According to r2SCAN, Co1 Nb2 Rh1 (space group No. 123) has a bulk modulus of 204 GPa.
According to HSE06, Hg4InBr (space group P-1) has a calculated fundamental gap including spin–orbit effects of 0.00 eV.
According to r2SCAN+U+rVV10, Au1 Fe2 I8 Tl1 (space group No. 12) has a magnetization M of 0.0 μ_B/atom.
According to r2SCAN+rVV10 shifted to the HSE06 gap, Na3AcBi2S6 (space group C2/m) has a refractive index at 589 nm normal to the ab plane of 2.72, a refractive index along the b axis at 589 nm of 2.91 and a refractive index at 589 nm for light polarized along a of 2.92.
According to r2SCAN, fluorapatite (calcium fluoride phosphate) has an average Bader volume of Ca of 11.8 Å^3, an average Bader volume of P of 2.7 Å^3, an average Bader volume of O of 14.7 Å^3 and an average Bader volume of F of 17.1 Å^3.
At the r2SCAN level, Al4 Ca2 Pt3 Si1 (space group No. 115) shows a formation enthalpy of -0.9 eV per atom.
At the r2SCAN level, F6 Pt1 Rh1 (space group No. 2) shows a shear modulus of 26.4 GPa, an E-modulus of 68.7 GPa, a transverse contraction ratio of 0.30, a density of 6.88 g/cm^3, a bulk modulus B of 55.3 GPa and a universal elastic anisotropy (A_U) of 3.4.
At the r2SCAN+U+rVV10 level, Cl8 Cr1 Tl2 U1 (space group No. 2) shows a minimum Cr–Cl interatomic distance of 2.35 Å, a minimum U–Cl interatomic distance of 2.58 Å and a minimum Tl–Cl interatomic distance of 3.03 Å.
According to r2SCAN+rVV10, In1 Se4 Ta2 (space group No. 44) has a mean imaginary part of the interband dielectric function from 800 to 2500 nm of 4.8.
According to r2SCAN+rVV10, Cl2 I2 In2 Pb1 (space group No. 12) has a hole effective mass at 8 degrees from the direction perpendicular to the bc plane of 0.21 m_e, a hole effective mass along b of 2.7 m_e and a hole band mass in a direction inclined at 8° to [001] of 3.0 m_e.
According to r2SCAN, Ba1 H8 Mo2 (space group No. 8) has a solar absorptance at zero transmittance of 64 %, a daylight transmittance of a 10 nm film of 55 %, a hyperbolic bandwidth of 0.00 eV and a mean imaginary part of the interband dielectric function from 800 to 2500 nm of 10.
According to r2SCAN+U, CuSO4 (space group P-1) has a magnetization M of 0.0 μ_B/atom.
According to r2SCAN, Co1 In1 Ir1 Ti1 (space group No. 216) has a titanium 3d occupation number per atom of 2.8, an E_F-referenced center of mass of the occupied Ti 3d partial DOS of -2.38 eV, a cobalt 3d occupation number per atom of 7.8, an E_F-referenced center of mass of the occupied Co 3d partial DOS of -2.20 eV, an iridium 5d occupation number per atom of 8.1 and an E_F-referenced center of mass of the occupied Ir 5d partial DOS of -3.09 eV.
At the r2SCAN level, Al1 Fe3 Sc2 (space group No. 166) shows a scandium 3d occupation number per atom of 1.9, an E_F-referenced center of mass of the occupied Sc 3d partial DOS of -1.55 eV, an iron 3d occupation number per atom of 6.8, an E_F-referenced center of mass of the occupied Fe 3d partial DOS of -2.16 eV, an aluminum 3p occupation number per atom of 2.7 and an E_F-referenced center of mass of the occupied Al 3p partial DOS of -2.73 eV.
At the r2SCAN+U level, In1 Mo2 O8 Y1 (space group No. 164) shows a dE_g/dP of -293 meV/GPa, a calculated volume deformation potential of the band gap a_V of 9.14 eV, a calculated volume deformation potential of the minimum direct band gap of 9.14 eV and a bulk modulus B of 31.2 GPa.
At the r2SCAN level, Ru1 Ta3 (space group No. 123) shows a tantalum 5d occupation number per atom of 3.9, an E_F-referenced center of mass of the occupied Ta 5d partial DOS of -2.46 eV, a ruthenium 4d occupation number per atom of 7.3 and an E_F-referenced center of mass of the occupied Ru 4d partial DOS of -3.25 eV.
According to r2SCAN+rVV10, Ra2OIF (space group C2/m) has a ΔE_hull of 0.0 meV per atom, a cohesive energy of 4.66 eV per atom, a density of 6.63 g/cm^3 and a formation energy with SOC of -2.953 eV per atom.
At the r2SCAN level, Hf3 Ir4 Mg1 (space group No. 166) shows a real part of the dielectric function at 633 nm of 0.42 and an imaginary part of the dielectric function at 633 nm of 14.
According to r2SCAN, Ag1 C2 O6 Y1 (space group No. 15) has an elastic modulus c44 of 0.5 GPa, an elastic modulus c55 of 41.7 GPa, an elastic modulus c66 of 64.7 GPa, an elastic modulus c15 of 10.9 GPa, an elastic modulus c25 of 3.9 GPa and an elastic modulus c35 of 41.6 GPa.
According to HSE06, Sc4SbN3 (space group P63/mmc) has a calculated fundamental gap including spin–orbit effects of 0.00 eV.
According to r2SCAN+U, Bi1 O4 W1 (space group No. 63) has a Bi 6s partial density of states at the Fermi level per eV per Bi atom of 0.00, a Bi 6p partial density of states at the Fermi level per eV per Bi atom of 0.031, a W 5d partial density of states at the Fermi level per eV per W atom of 0.30 and an O 2p partial density of states at the Fermi level per eV per O atom of 0.037.
According to r2SCAN, Mo4 Nb3 W2 (space group No. 164) has a mean atomic volume of 16 Å3/atom.
According to r2SCAN, Eu3 O3 S4 V2 (space group No. 173) has a mean atomic volume of 19 Å3/atom.
At the r2SCAN level, Ga1 Hf6 Sn2 (space group No. 189) shows a mean atomic volume of 21 Å3/atom.
At the r2SCAN level, Sc2Ni7 (space group P63/mmc) shows a Sc 3d partial density of states at the Fermi level per eV per Sc atom of 0.43 and a Ni 3d partial density of states at the Fermi level per eV per Ni atom of 0.74.
At the r2SCAN level, Ag4 Au2 Ga1 (space group No. 2) shows a silver 4d occupation number per atom of 9.8, an E_F-referenced center of mass of the occupied Ag 4d partial DOS of -4.86 eV, a gold 5d occupation number per atom of 9.7, an E_F-referenced center of mass of the occupied Au 5d partial DOS of -4.54 eV, a gallium 4s occupation number per atom of 1.5 and an E_F-referenced center of mass of the occupied Ga 4s partial DOS of -6.34 eV.
At the r2SCAN level, Ti6ON5 (space group C2/m) shows a reflectivity at 450 nm of 56 %, a reflectivity at 550 nm of 74 %, a reflectivity at 633 nm of 80 % and a reflectivity at 650 nm of 80 %.
According to r2SCAN+rVV10, C12H13F3N2O5 (space group No. 1) has a ΔE_hull of 242 meV per atom, a cohesive energy of 4.83 eV per atom and a density of 1.70 g/cm^3.
At the r2SCAN level, F7 K1 Pd1 Zr1 (space group No. 52) shows a mean atomic volume of 14 Å3/atom.
At the HSE06 level, Er1 N6 Tm5 (space group No. 12) (remark: 4f levels left out) shows a calculated direct gap E_g^dir of 1.55 eV.
According to r2SCAN, Mo2 Nb1 Ta1 (space group No. 123) has an elastic modulus c11 of 331 GPa, an elastic modulus c12 of 217 GPa, an elastic modulus c13 of 154 GPa, an elastic modulus c33 of 396 GPa, an elastic modulus c44 of 59.6 GPa and an elastic modulus c66 of 120 GPa.
According to r2SCAN, Cu5 O13 P3 (space group No. 11) has a DOS spin polarization at E_F of -100 %.